Calculated properties

cubic NaAg3ZrSe4 [P-43m] | MS1 | hole effective mass (harmonic mean over directions): 0.645 mₑ
tetragonal Hf4RhAu [P4/mmm] | HSEsol | near-Fermi-level density of states (DOS, window half-width ≈ 0.4 eV): 0.437 states/eV per atom
trigonal Ti6N [P-31m] | r²SCAN-L | cell volume per atom: 15.4 Å³/atom
rhombohedral CoNiSn4 [R-3m] | HSE12s | elastic modulus C33: 121.8 GPa | elastic modulus C44: 47.15 GPa | Poisson's ratio (Voigt–Reuss–Hill average): 0.336 | longitudinal sound velocity vl (polycrystalline): 4.213 km/s | polycrystalline transverse sound velocity: 2.094 km/s | Debye temperature (elastic): 261.0 K